Calculated properties

r2SCAN meta-GGA run on non-crystalline In-Zn oxide of metal composition In:Zn = 1:1, O atom (bonded to 1 In and 3 Zn; 3.93 Å from the defect) at an O vacancy holding two H (charge 0; as two H on metals; the missing O was bonded to 3 In and 1 Zn; nearest metals Zn at 1.9 Å, In at 2.1 Å, In at 2.2 Å, In at 2.7 Å and Zn at 3.2 Å) (remark: not checked against measurements; a learned potential made the glass; with the core hole its sign may differ) finished: initial-state O 1s core-level binding energy shift relative to the O average in the defect-free film = -0.33 eV, O 1s binding energy shift in the initial-state approximation, relative to the same atom without the defect = 0.07 eV
rev-vdW-DF2 run on bare Co(0001), ordered monolayer of the phosphonic acid C6H7O3P (R-PO(OH)2 → RPO3* + H2, R = phenyl), 3.81 molecules per nm², 2 per cell (remark: not checked against measurements) finished: grafting energy per molecule from the vapour onto the ungrafted surface (favourable when negative) = -1.60 eV, reaction energy per unit area relative to the uncoated surface and gas-phase molecules (negative = favorable) = -6.1 eV/nm², surface work function prior to functionalisation = 5.23 eV
rev-vdW-DF2//r²SCAN+rVV10 run on AlMe2Cl adsorbed on InP(100)-(2×2), ending in P dimers with one H each, non-dissociative adsorption, θ = 0.72 nm⁻² (remark: not checked against measurements; at best metastable, as a reacted form is lower in r2SCAN+rVV10) finished: adsorption energy referenced to ½ [Me2AlCl]2 = -0.61 eV
r²SCAN+rVV10 run on wurtzite AlN containing 33.3 at.% lanthanum relative to total cations, (0001) thin film under +2% biaxial strain, one quasirandom Al32La16N48 supercell, monodomain state (remark: not checked against measurements) finished: elastic constant C11 = 177 GPa, elastic constant C12 = 99 GPa, elastic constant C13 = 98 GPa, elastic constant C33 = 228 GPa, elastic constant C44 = 49 GPa
r²SCAN+rVV10 run on AlCl3 adsorbed on bare wurtzite ZnO(10-10), coverage 0.75 per nm², intact finished: min. d(Cl–Zn), adsorbate Cl to surface Zn = 2.35 Å, min. d(Al–O), adsorbate Al to surface O = 1.87 Å, maximum change in Al–Cl bond length upon adsorption = 0.270 Å
rev-vdW-DF2 run on CH3CCHCH adsorbed on Si-terminated PtSi(011) (axes b < a < c) finished: total net Bader charge summed over the adsorbate atoms = -1.34 e, ΔΦ_ads at an area of 1.58 nm² per adsorbate = -0.35 eV, highest adsorbate normal-mode frequency (harmonic approximation) = 3027 1/cm
B2GP-PLYP-D3(BJ)//ωB97X-D3(BJ) run on the gas-phase dissociative ionization e⁻ + SnH2Br → SnH2 + Br⁺ + 2 e⁻ (remark: not checked against measurements) finished: thermochemical onset at 0 K = 13.98 eV
ωB97X-D3(BJ) run on TS of the ligand exchange TiF4(g) + Zn(C2H5)2(g) → Ti(C2H5)F3(g) + Zn(C2H5)F(g), singlet PES finished: length of the Ti-F bond being cleaved = 1.86 Å, Ti-F Mayer bond order (breaking bond) = 0.70, length of the Zn-C bond being cleaved = 2.05 Å, Zn-C Mayer bond order (breaking bond) = 0.61, length of the forming Ti–C bond = 2.41 Å, Mayer bond order of the incipient Ti···C bond = 0.49
r²SCAN+rVV10 run on pristine Ru(0001), (cyclopentadienyl)tris(dimethylamido)hafnium adsorbed on a full inhibitor layer of 3-hexyne (bound by hexyne → C6H9* + ½ H2; 3.2 per nm²), less one molecule per cell,, 1.57 nm² of surface per supercell (remark: not checked against measurements) finished: adsorption energy for molecular (undissociated) adsorption, negative if favourable = -0.77 eV
PBEsol at r²SCAN's lattice run on alpha-alumina [R-3c], F_O center, charge +1, C2 symmetry, atom: the defect's F, with 4 Al as neighbours finished: largest wavenumber from the one-atom partial Hessian (rest of the lattice frozen) = 404 1/cm
transition-state theory on PBE0-D3(BJ) run on gas-phase reaction TiCpH(NMe2)2 → TiCp(NMe2) + HNMe2 (remark: not checked against measurements; the saddle lies below the separated products; the products need a change of spin) finished: decadic logarithm of k∞ in s⁻¹ at a temperature of 200 °C = -4.4, decadic logarithm of k∞ in s⁻¹ at a temperature of 300 °C = -1.3, decadic logarithm of k∞ in s⁻¹ at a temperature of 400 °C = 0.9
r²SCAN+rVV10 + harmonic transition-state theory on rescaled r²SCAN geometries and vibrations run on RhAl (rhodium aluminide) [Pm-3m], interstitial nitrogen (N_i) diffusion, in 1 bar NH3 + 1 bar H2, dilute limit assumed, compound phases excluded (remark: not checked against measurements) finished: log10 permeability in atoms/(m·s) at 100 °C = -26.6, log10 permeability in atoms/(m·s) at 400 °C = -4.2, log10 permeability in atoms/(m·s) at 800 °C = 6.4
RPBE ΔSCF on r²SCAN+rVV10 geometries run on Ir(111), with a quarter layer of O in fcc hollows (2×2), C atom (in C4O4W; bonded to O and W, and to Ir of the surface) of reacted W(CO)6 (split into C4O4W (on Ir and O) and 2 × CO (on Ir)), coverage 0.98 per nm² (remark: its lab check passed, but had no case like this; other products may be lower) finished: C 1s XPS peak position on a Fermi-referenced binding-energy scale calibrated with one measured line = 285.32 eV
r²SCAN + transition-state theory with r²SCAN vibrations run on TiSi (titanium monosilicide) [Pnma], stoichiometric compound (remark: this method missed its lab check on diffusion in compounds; leaves out a mechanism that could be faster; a lower path may exist) finished: activation energy for net-transport (non-tracer) diffusion of Si along the c axis at 300 °C = 5.23 eV, base-10 logarithm of the net-transport diffusion coefficient of silicon along [001], as distinct from its tracer value, in cm²/s at 100 °C = -70.2, base-10 logarithm of the net-transport diffusion coefficient of silicon along [001], as distinct from its tracer value, in cm²/s at 300 °C = -45.6, base-10 logarithm of the net-transport diffusion coefficient of silicon along [001], as distinct from its tracer value, in cm²/s at 400 °C = -38.8, c-axis diffusion prefactor D_0 for net mass transport of Si (non-tracer) = 2 cm²/s, activation volume for net-transport (non-tracer) diffusion of Si along the c axis = 1.35 atomic volumes
PBEsol ΔSCF on HSE06 geometries run on amorphous HfO2/amorphous InGaZnO4 heterostructure, O atom (bonded to 3 Ga at 1.86 to 1.93 Å; 4.7 Å into the amorphous InGaZnO4 from the interface) in a stack (remark: atoms' shifts narrowly missed their lab check; one small model of the interface) finished: O 1s core-level shift with respect to the mean binding energy in the a-InGaZnO4 interior = 1.01 eV, initial-state contribution to the O 1s core-level shift relative to the mean line inside the amorphous InGaZnO4 = 0.77 eV, final-state contribution to the O 1s core-level shift relative to the mean line inside the amorphous InGaZnO4 = 0.24 eV
rev-vdW-DF2//r²SCAN+rVV10 run on amorphous SiO2 with 4.1 OH per nm², tetraisopropoxohafnium adsorbed on a full inhibitor layer of acetic acid (bound by AcOH + OH* → C2H3O2* + H2O; 3.4 per nm²), 1.45 nm² cell (remark: not checked against measurements; one patch of a glass that a learned potential made; the slab has a lower form) finished: adsorption energy for molecular (undissociated) adsorption, negative if favourable = -1.34 eV